{"formula": "bare (111)-oriented rhodium surface", "case": "surface Rh atom (bonded to 9 Rh, and to O of the adsorbate; level with the adsorbate-free surface's top heavy atom) beside intact adsorbed dicobalt hexacarbonyl tert-butylacetylene, at a coverage of 1.01/nm²", "xc": "r2SCAN on r2SCAN+rVV10 geometries", "remark": "at best metastable, as a reacted form is lower", "net Bader charge of the rhodium atom in the ground state [e]": 0.11, "Bader atomic charge q(Rh) in the core-hole final state, hole charge counted [e]": -0.03}